r2SCAN, Reuss's bound at 300 K gives TmNiSn (Pnma) a r2SCAN Reuss-averaged bulk modulus at 300 K of 97.2 GPa.
DFT-r2SCAN gives rock-salt SrS a magnetic moment of 0.00 μB per atom.